Task: estimate the DFT-r2SCAN result for the radium gadolinium copper sulfide RaGdCuS3 (Cmcm).
Answer: critical temperature for antiferromagnetic order 1.9 K, T_MFA 4.9 K, θ_CW -6.0 K, bandwidth of the spin-wave dispersion 0.36 meV and maximum spin-wave velocity 0.20 km/s